Formula & Symmetry & Theory & Volumetric mass density [g/cc] & Energy relative to competing phases [meV per atom] & Atomisation energy per atom [eV/atom] \\
\hline
Rb2BeI4 & P21/m & r2SCAN+rVV10 & 4.06 & -38 & 2.90 \\